Simulation summary

Compound; Symmetry; Theory; Density of states within about 0.2 eV of the Fermi level [states/eV per atom]
MoGeSi; I4mm, No. 107; TPSS; 0.120